Simulation summary

When a nickel interstitial defect adjacent to a substitutional boron impurity (Ni_i–B_Si) in Si (silicon) (net spin 1 μB at charge 0 and 0 μB at charge -1) is calculated with DD-r²SCAN (remark: other motions may carry the capture; such barriers missed their lab check, and real ones can be far lower), the Marcus electron-capture barrier, q = 0 is 1.10 eV.

We ran HSE06 on a beryllium dopant on a hafnium site (Be_Hf) in monoclinic hafnia (P21/c, no. 14) (net spin 0 μB at charge 0 and 1 μB at charge -1, in a metastable form at charge -1) (remark: it has rearranged away from the named sites; the same atoms are lower as another defect; one charge is never the lowest (negative U); the carrier changes its orbital on the way; one vibration describes it poorly; the host also self-traps holes; from an extrapolated curve; such barriers missed their lab check, and real ones can be far lower) and found that its Marcus barrier height for hole trapping at the defect with charge -1 is 0.17 eV.

We ran HISS on Ge on Si's site next to a vacancy of N in beta-Si3N4 (P63/m) (on the N site with 3 Si neighbours at a mean 1.73 Å, net spin 0 μB at charge +1 and 1 μB at charge 0, in a metastable form at charge +1) (remark: such barriers missed their lab check, and real ones can be far lower) and found that its Marcus electron-capture barrier, q = +1 is 0.97 eV, its classical h⁺ capture barrier (CCD curve crossing, q_initial = 0) is 1.70 eV and its Marcus barrier height for hole trapping at the defect with charge 0 is 0.73 eV.

We ran r²SCAN on a rhenium dopant on a gallium site (Re_Ga) in GaN (gallium(III) nitride) (net spin 2 μB at charge +2 and 1 μB at charge +1) (remark: such barriers missed their lab check, and real ones can be far lower) and found that its Marcus electron-capture barrier, q = +2 is 0.02 eV, its classical h⁺ capture barrier (CCD curve crossing, q_initial = +1) is 0.58 eV and its Marcus barrier height for hole trapping at the defect with charge +1 is 0.60 eV.

We ran r²SCAN on a magnesium dopant on a silicon site (Mg_Si) in 4H-silicon carbide (on the quasi-cubic site of Si, net spin 2 μB at charge 0 and 1 μB at charge -1) (remark: such barriers missed their lab check, and real ones can be far lower) and found that its Marcus barrier height for hole trapping at the defect with charge -1 is 0.06 eV.